Computed values

Formula  Space group  Case  Theory  Remark  Classical barrier to electron trapping by the defect in charge state +1, from configuration-coordinate curves [eV]
monoclinic HfO2  P2_1/c, #14  Si-on-Hf substitution (SiHf), spin-polarized, total moment 1 μB at charge state +1 and 0 μB at charge state 0  r2SCAN  such barriers missed their lab check, and real ones can be far lower  1.37